Sc₄PtAg₃ (P4/mmm) by PET-OMat-S (machine-learned potential) => lowest optical phonon at the zone centre (negative if imaginary) 51.11 cm⁻¹
MoNb₅N₆ (P6̄m2) by MACE-MPA-0 (machine-learned potential) => lowest optical phonon at the zone centre (negative if imaginary) 56.21 cm⁻¹
Al₃InS₄Se₂ (Cm) by PBEsol => lowest optical phonon at the zone centre (negative if imaginary) 50.66 cm⁻¹
CoPdAg₂In (P3m1), biaxially strained by +0.8% in the (0001) plane by PBEsol => lowest optical phonon at the zone centre (negative if imaginary) 90.77 cm⁻¹
K2NbAsO6 (Fm-3m) by r2SCAN => lowest optical phonon at the zone centre (negative if imaginary) 201.5 cm⁻¹, mean lattice thermal conductivity at 300 K 11.32 W/(m K), mean lattice thermal conductivity at 300 K with a single isotope of each element 11.40 W/(m K)
magnesium metastannate (MgSnO₃) (Pnma) by PBEsol => lowest optical phonon at the zone centre (negative if imaginary) -147.5 cm⁻¹, mean electronic relative permittivity 4.236, long-wavelength refractive index (mean over directions) 2.058
Na₂TaBiO₆ (R3) by PBEsol => lowest optical phonon at the zone centre (negative if imaginary) 40.64 cm⁻¹, mean electronic relative permittivity 5.954, long-wavelength refractive index (mean over directions) 2.440, birefringence (extraordinary less ordinary index) 0.046
MoPt5 (Cmmm) by r2SCAN => lowest optical phonon at the zone centre (negative if imaginary) 90.77 cm⁻¹
Tc2As3P5 (P1), on the lattice of Mn2As3P5 by PBEsol => lowest optical phonon at the zone centre (negative if imaginary) 111.5 cm⁻¹
Rb₂MgCl₂Br₂ (I4/mmm) by MACE-MPA-0 (machine-learned potential) => lowest optical phonon at the zone centre (negative if imaginary) 44.95 cm⁻¹
LaYTl2S4 (P2/m) by MACE-MPA-0 (machine-learned potential) => lowest optical phonon at the zone centre (negative if imaginary) 10.05 cm⁻¹
YNi₂Al₃ (P6/mmm), fixed YPd₂Al₃ cell by MACE-MPA-0 (machine-learned potential) => lowest optical phonon at the zone centre (negative if imaginary) 89.25 cm⁻¹
LiScCuAl (F4̄3m), fixed LiScAuAl cell by r2SCAN => lowest optical phonon at the zone centre (negative if imaginary) 162.8 cm⁻¹
AcAg2BS4 (I222), -3.6% uniaxial strain along [100], other dimensions held by r2SCAN => lowest optical phonon at the zone centre (negative if imaginary) 31.18 cm⁻¹
Rb₂Cu₂SSe (Amm2) by MACE-MPA-0+D3(BJ) (machine-learned potential) => lowest optical phonon at the zone centre (negative if imaginary) 32.79 cm⁻¹
In₄As₂PSb (I4̄) by PBEsol => lowest optical phonon at the zone centre (negative if imaginary) 47.26 cm⁻¹
In₃GaSe₂S₂ (R3m), biaxially strained by -1% in the (0001) plane by HSE06+D3(BJ) => lowest optical phonon at the zone centre (negative if imaginary) 23.20 cm⁻¹
Ti₆Zn₂C (P4/mmm) by PBEsol => lowest optical phonon at the zone centre (negative if imaginary) 129.7 cm⁻¹
CsGeO₆I (P312) by PBEsol => lowest optical phonon at the zone centre (negative if imaginary) 53.49 cm⁻¹, mean electronic relative permittivity 3.165, long-wavelength refractive index (mean over directions) 1.779
Rb₂AlH₅ (P4/mmm) by HSE12 => lowest optical phonon at the zone centre (negative if imaginary) 69.72 cm⁻¹
Ag₂SnH₆ (Fm3̄m) by PET-OMat-S (machine-learned potential) => lowest optical phonon at the zone centre (negative if imaginary) -923.8 cm⁻¹
HfScAu₈Zn₂ (P1̄) by r2SCAN => lowest optical phonon at the zone centre (negative if imaginary) 39.99 cm⁻¹
NaK₂P (Fm3̄m) by BEEF-vdW => lowest optical phonon at the zone centre (negative if imaginary) 74.61 cm⁻¹
KNaTa₂O₆ (Fm3̄m) by MACE-MPA-0+D3(BJ) (machine-learned potential) => lowest optical phonon at the zone centre (negative if imaginary) -40.20 cm⁻¹